Simulation summary

- NbFeCoAl (space group F-43m): r²SCAN interband part of Im ε(ω) at a photon energy of 3 eV 24, interband part of Im ε(ω) at a photon energy of 5 eV 8.4